1. Hg2PBr (No. 166): r2SCAN formation enthalpy 0.0 eV per atom
2. Cs2CuInI6 (Fm-3m): PET-MAD-S 1.6 (machine-learned potential) formation enthalpy -1.1 eV per atom